Computed values

1. Rb2PtAs2S6 in P-3: r2SCAN+rVV10 arsenic 4p occupation number per atom 2.8, sulfur 3p occupation number per atom 4.6, VBM-referenced center of mass of the occupied S 3p partial DOS -2.84 eV
2. NbS2 in Cmcm, no. 63: r2SCAN+rVV10 niobium 4d occupation number per atom 4.0, sulfur 3p occupation number per atom 4.4, VBM-referenced center of mass of the occupied S 3p partial DOS -3.03 eV
3. Y2Pt4ZnSi3 in P-4m2, no. 115: DFT (r2SCAN) yttrium 4d occupation number per atom 2.1, occupied Y 4d band center relative to the Fermi level -2.89 eV, platinum 5d occupation number per atom 9.0, occupied Pt 5d band center relative to the Fermi level -4.29 eV, zinc 3d occupation number per atom 9.9, occupied Zn 3d band center relative to the Fermi level -7.57 eV
4. AmCl3 in P6_3/m, no. 176: DFT (r2SCAN) americium 6d occupation number per atom 1.7, americium 5f occupation number per atom 6.2, VBM-referenced center of mass of the occupied Am 5f partial DOS -0.80 eV, chlorine 3p occupation number per atom 5.3, VBM-referenced center of mass of the occupied Cl 3p partial DOS -2.47 eV